Al1 Rh1 (P4/mmm)
functional: MS0
volume: 13.1 Å3/atom